First-principles data

Formula	Space group	Functional	Remark	Enthalpy of formation [eV/atom]
Ag$_4$SrPSb	R3m	r2SCAN meta-GGA	doubtful: it includes the strain energy of another functional's geometry	-0.32